DFT results

Within DFT-PBEsol, the neutral scandium vacancy (V_Sc) in monoclinic ScBi3S6 (space group P21/m, No. 11) (40-atom cell, from the pure elements) is found to have a defect formation energy of 6.97 eV.

Within DFT-PBEsol, a neutral silicon-on-germanium antisite defect (Si_Ge) in monoclinic GeSi8C (space group Cm, No. 8) (60-atom cell, from the pure elements) is found to have a defect formation energy of -0.07 eV.

Within DFT-PBEsol, the neutral palladium vacancy (V_Pd) (next to 12 Pd) in rhombohedral RhPd4 (space group R-3m, No. 166) (35-atom cell, Pd-rich) is found to have a defect formation energy of 1.45 eV.

The neutral cobalt vacancy (V_Co) in hexagonal Ti5Co (space group P63/mmc, No. 194) (36-atom cell, Ti-rich) was studied in r²SCAN+rVV10, where its defect formation energy equals 1.23 eV.

Within hybrid DFT (HSE06), neutral interstitial arsenic (As_i) in trigonal In2GaAl3As6 (space group P3m1, No. 156) (36-atom cell, from the pure elements) (remark: doubtful: it includes the strain energy of another functional's geometry) is found to have a defect formation energy of 3.19 eV.

Within hybrid DFT (HSE06), a neutral Ge-on-Rh antisite in BaCaRh2Ge2 (space group P4mm) (24-atom cell, from the pure elements) (remark: doubtful: it includes the strain energy of another functional's geometry) is found to have a defect formation energy of 2.69 eV.

Within DFT-PBEsol, the neutral manganese vacancy (V_Mn) in B2 MnRh (32-atom cell, Mn-rich) is found to have a defect formation energy of 1.94 eV.

A neutral Te vacancy (site 3 of 4) in MgCd3Se2Te2 (space group P3m1) (48-atom cell, from the pure elements) was studied in optPBE-vdW (remark: doubtful: it includes the strain energy of another functional's geometry), where its defect formation energy equals 3.09 eV.

Within r²SCAN+SOC, a neutral palladium-on-gallium antisite defect (Pd_Ga) in trigonal ScPd2AgGa2 (space group P-3m1, No. 164) (36-atom cell, from the pure elements) is found to have a defect formation energy of 0.22 eV.

A neutral O vacancy (next to 2 Zr) in Ba3Zr2TaO9 (space group P-3m1) (30-atom cell, from the pure elements) was studied in MACE-MPA-0 (machine-learned potential), where its defect formation energy equals 6.62 eV.

Within GAM, a neutral N vacancy (4-fold site) in Hf4N5 (space group I4/m) (36-atom cell, N-rich) (remark: doubtful: it includes the strain energy of another functional's geometry) is found to have a defect formation energy of 2.69 eV.

Within DFT (r2SCAN), a neutral O vacancy (next to 2 Ta) in Ba3CoTa2O9 (space group P-3m1) (30-atom cell, from the pure elements) is found to have a defect formation energy of 6.50 eV.

Within SevenNet-0 (machine-learned potential), a neutral O vacancy (site 2 of 4) in GdBiO3 (space group Cm) (30-atom cell, from the pure elements) is found to have a defect formation energy of 4.24 eV.

Within optB88-vdW, a neutral Al-on-Nb antisite in YNb2Al4 (space group I4/mmm) (28-atom cell, from the pure elements) (remark: doubtful: it includes the strain energy of another functional's geometry) is found to have a defect formation energy of 0.36 eV.

Within PET-OMat-S (machine-learned potential), a neutral phosphorus-on-iodine antisite defect (P_I) in rhombohedral Ba2PI (space group R-3m, No. 166) (28-atom cell, from the pure elements) is found to have a defect formation energy of 3.78 eV.

Within DFT-PBEsol, the neutral arsenic vacancy (V_As) (site 2 of 2) in trigonal Al3PAsSb (space group P3m1, No. 156) (48-atom cell, from the pure elements) (remark: doubtful) is found to have a defect formation energy of 3.22 eV.

The neutral fluorine vacancy (V_F) (site 2 of 3) in orthorhombic Sc2InF7 (space group Cmmm, No. 65) (30-atom cell, from the pure elements) was studied in DFT (r2SCAN), where its defect formation energy equals 6.71 eV.

Within mBEEF, a neutral titanium-on-vanadium antisite defect (Ti_V) (site 2 of 2) in rhombohedral TiTaV2O6 (space group R3, No. 146) (40-atom cell, from the pure elements) (remark: doubtful: it includes the strain energy of another functional's geometry) is found to have a defect formation energy of -0.70 eV.

A neutral Al-on-Cu antisite in CuCdAlS3 (space group Cm) (36-atom cell, from the pure elements) was studied in DFT (r2SCAN) (remark: doubtful: it includes the strain energy of another functional's geometry), where its defect formation energy equals 2.41 eV.

A neutral cobalt-on-silicon antisite defect (Co_Si) in trigonal Y3CoAl3Si2 (space group P31m, No. 157) (27-atom cell, from the pure elements) was studied in MACE-MPA-0 (machine-learned potential), where its defect formation energy equals 1.27 eV.

Within PET-OMat-S (machine-learned potential), the neutral gold vacancy (V_Au) in tetragonal Mg2AuAg (space group P4/mmm, No. 123) (32-atom cell, from the pure elements) is found to have a defect formation energy of 1.43 eV.

A neutral Pt vacancy (11-fold site) in Pt2Zn3Sn2 (space group P63/mmc) (42-atom cell, from the pure elements) was studied in DFT-PBEsol, where its defect formation energy equals 2.03 eV.

The neutral tin vacancy (V_Sn) (site 2 of 2) in orthorhombic MgPb2Sn2Se5 (space group Imm2, No. 44) (30-atom cell, from the pure elements) was studied in DFT (r2SCAN), where its defect formation energy equals 0.71 eV.

The neutral tellurium vacancy (V_Te) in tetragonal Hg4ZnSeTe4 (space group I-4, No. 82) (30-atom cell, from the pure elements) was studied in DFT-PBEsol, where its defect formation energy equals 1.59 eV.

A neutral Ta interstitial in TaNb4VC3 (space group P3m1) (36-atom cell, from the pure elements) was studied in optB88-vdW (remark: doubtful: it includes the strain energy of another functional's geometry), where its defect formation energy equals 7.57 eV.

The neutral gallium vacancy (V_Ga) (site 4 of 4) in monoclinic Ga2AlP3 (space group Cm, No. 8) (36-atom cell, from the pure elements) was studied in DFT (r2SCAN), where its defect formation energy equals 4.89 eV.

Within hybrid DFT (HSE06), neutral interstitial fluorine (F_i) in trigonal Cs2BiF6 (space group P-3m1, No. 164) (27-atom cell, from the pure elements) (remark: doubtful: it includes the strain energy of another functional's geometry) is found to have a defect formation energy of -2.16 eV.

Within DFT (r2SCAN), a neutral Cu vacancy in YCo3Cu2 (space group P6/mmm) (36-atom cell, from the pure elements) is found to have a defect formation energy of 1.04 eV.

Within DFT-PBEsol, the neutral iridium vacancy (V_Ir) (site 3 of 4) in tetragonal Ti2Ir9Ni (space group P4/mmm, No. 123) (48-atom cell, from the pure elements) is found to have a defect formation energy of 2.83 eV.

A neutral tin-on-germanium antisite defect (Sn_Ge) (site 4 of 5) in orthorhombic SnGe7Se7Te (space group Pmm2, No. 25) (32-atom cell, from the pure elements) was studied in PET-OMat-S (machine-learned potential), where its defect formation energy equals -0.20 eV.

Within hybrid DFT (HSE06), the neutral sulfur vacancy (V_S) in monoclinic K2HSBr (space group P21/m, No. 11) (40-atom cell, from the pure elements) is found to have a defect formation energy of 2.34 eV.

Within hybrid DFT (HSE06), the neutral phosphorus vacancy (V_P) (next to 1 Ga and 3 In) in orthorhombic In5GaP6 (space group C222, No. 21) (24-atom cell, from the pure elements) (remark: doubtful: it includes the strain energy of another functional's geometry) is found to have a defect formation energy of 2.89 eV.